First-principles data

Q: What does LDA give for the Re_Pb defect in rock-salt PbTe (Fm-3m) (12.5% Re substitution) (remark: doubtful: the moment doesn't fit the electron count, so bands are partly filled on this k-mesh)?
A: The calculated maximum gap around the Fermi energy is 0.352 eV and the calculated highest occupied to lowest unoccupied eigenvalue gap is 0.000 eV.
When undoped PbTe (cubic, Fm-3m) is measured, the band gap is 0.31 eV (298 K).